DFT (r2SCAN) run on Na2ThTi3O9 (space group P-3c1) finished: density = 5.55 g/cm³, energy above competing phases = 17 meV/atom, cohesive energy = 6.42 eV/atom